Computed values

- SrPtAuZn (R3m): HSE volume 23 Å^3/atom
- Hf-Au-Al compound HfAuAl (#216): rev-vdW-DF2 enthalpy of formation -0.6 eV atom⁻¹
- cesium osmium fluoride (CsOsF6) (#148): GGA-PBEsol Voigt–Reuss–Hill shear modulus 5.76 GPa, Young's modulus E in the Hill approximation 14.43 GPa, elastic modulus C11 19.61 GPa, elastic modulus C12 4.46 GPa, elastic modulus C13 3.74 GPa, elastic modulus C33 24.82 GPa
- Ti-Ru-Rh-Al compound Ti2Ru3RhAl2 (#123): r²SCAN+SOC average DOS within approximately ±0.2 eV of the Fermi level 0.290 states/eV per atom